Computed values

We ran PBE+D3 on Al4P2AsSb (Cm) and found that its V/N is 24 Å^3/atom.